Calculated properties

Compound & Symmetry & Functional & ΔE$_{f}$ [eV atom⁻¹] \\
\hline
hexagonal Te12 Th7 & P-6 & r2SCAN+rVV10 & -1.46 \\
cubic Ru1 Ta4 W3 & Im-3m & r2SCAN meta-GGA & -0.24 \\
orthorhombic Cs1 Cu1 O2 & Cmcm & r2SCAN+U & -1.12 \\
tetragonal Ni3 P4 Sc2 & P-4m2 & r2SCAN meta-GGA & -1.04 \\